DFT results

MgZr4N5 (Immm), +1.5% biaxial strain in the (001) plane by PET-OMAD-S (machine-learned potential) => E_strained − E_unstrained 7.803 meV per atom, mean in-plane stress (negative in compression) 6.849 GPa
ZrMo2SnSe8 (P2/m) by r2SCAN+rVV10 => cell length a 6.270 angstrom, cell length b 3.603 angstrom, cell parameter along the c axis 12.35 angstrom, crystal density 6.154 g/cc, avg. NN distance rNN 2.623 angstrom, angle β between the conventional lattice vectors a and c 90.52 °
Ba2GaO3Br (P4/nmm), at a pressure of 6 GPa by PET-OMAD-S (machine-learned potential) => V/N 17 Å3/atom
InGa2Al2P5 (I-4m2), (001)-plane biaxial strain: -3% by HSE06 hybrid DFT => calculated Eg 1.9 eV
copper aluminum telluride (CuAlTe2) (Pm) by TASK => effective mass of electrons 0.48 m0
Al3Sb2As (Cmcm), -2.4% uniaxial strain along [001] by PET-MAD-S 1.6 (machine-learned potential) => E_strained − E_unstrained 3.148 meV per atom, uniaxial stress (tension positive) -1.910 GPa
cadmium metaborate (CdB2O4) (Cccm) by MACE-MPA-0 (machine-learned potential) (remark: without LO-TO splitting) => top zone-centre optical mode 1113 1/cm
SrCaZr3O8 (Cm) by HSE06 hybrid DFT => V/N 15 Å3/atom
C18H10O4 (P-1) by HSE06+D3(BJ) (remark: doubtful: the cell isn't fully relaxed) => calculated smallest direct gap 2.315 eV, hole effective mass (harmonic mean over directions) 0.977 m0
Ti2VPtN (P4/mmm), -1.5% biaxial strain in the (110) plane by OFR2 => V/N 13 Å3/atom
LiSeAsTe (Cm) by optPBE-vdW (remark: without LO-TO splitting) => top zone-centre optical mode 285 1/cm
Sc3As2Se (C2/c) by DFT (PBEsol) => V/N 20 Å3/atom
Ni3Au (P63/mmc), in the unit cell of Ni3In by LDA (VWN) => magnetic moment per atom 0.4 μB/atom; vs experiment: unstrained Ni0.75Au0.25 (alloy, Fm-3m): saturation moment per atom 0.32 μB (quenched solid solution, from saturation magnetisation extrapolated to 0 K)
V7Rh (I4/mmm), biaxially strained by -3% in the (001) plane, cell otherwise fixed by r2SCAN meta-GGA (remark: doubtful) => E_strained − E_unstrained 39.32 meV per atom
NbGeW2Si2 (Amm2) by r2SCAN+SOC => DOS within ~0.2 eV of EF 0.552 states/eV per atom
Pd5AuAgIn5 (Cm), (100)-plane biaxial strain: -0.5% by PET-OMAD-S (machine-learned potential) => E_strained − E_unstrained 0.559 meV per atom, mean in-plane stress (negative in compression) -0.892 GPa